Computed values

## CoSc3 (No. 194)
LDA results
DOS near E_F (about ±0.2 eV): 1.474 states/eV per atom

## Pb2Te3 (No. 166)
HSE06 results
DOS near E_F (about ±0.2 eV): 0.708 states/eV per atom

## Ag2Au2BaCa (No. 164), pressure: 4 GPa
r²SCAN+D3(BJ) results
DOS near E_F (about ±0.2 eV): 0.285 states/eV per atom

## AgGe2Zr (No. 129)
HSE06 results
remark: doubtful: the k-mesh, or the interpolation on it, may be too coarse
DOS near E_F (about ±0.2 eV): 0.390 states/eV per atom

## Al2Mn3Nb (No. 123)
HISS results
DOS near E_F (about ±0.2 eV): 0.244 states/eV per atom
spin polarisation near the Fermi level: -11.43 %
largest on-site spin moment: 4.233 μ_B

## Fe2In3 (No. 164)
PBEsol results
DOS near E_F (about ±0.2 eV): 0.549 states/eV per atom
spin polarisation near the Fermi level: -47.63 %
arithmetic mean of the Voigt and Reuss shear moduli: 32.33 GPa
Young's modulus (Voigt–Reuss–Hill average): 86.92 GPa
C11: 135.0 GPa
C12: 100.6 GPa

## Ga4GeBi2Se (I-42m)
PBEsol results
DOS near E_F (about ±0.2 eV): 0.061 states/eV per atom

## FeTe (No. 194), constrained to the PdTe lattice
PBEsol results
DOS near E_F (about ±0.2 eV): 1.553 states/eV per atom
average band velocity magnitude at E_F: 2.178 10⁵ m/s
spin polarisation near the Fermi level: -62.73 %
largest on-site spin moment: 2.532 μ_B
expt.: unstrained FeTe (P4/nmm): ordered moment = 2.3 μB (for Fe, approximate)